- bare Ru(0001) slab, HfCl4 adsorbed on a full inhibitor layer of 1-hexene (bound by BuCHCH2 → C6H11* + ½ H2; 4.4 per nm²), less one molecule per cell,, simulation cell cross-section 1.57 nm²: transition-state theory on optB88-vdW//r2SCAN+rVV10 (remark: not checked against measurements; it binds more strongly between the inhibitors; rates may be too high at low temperature; with estimated vibrations) Arrhenius activation energy for molecular desorption (250 °C) 0.79 eV, base-10 logarithm of the rate constant for desorption of the intact molecule in s⁻¹ at 150 °C 7.0, base-10 logarithm of the rate constant for desorption of the intact molecule in s⁻¹ at 250 °C 8.8, base-10 logarithm of the rate constant for desorption of the intact molecule in s⁻¹ at 350 °C 10.1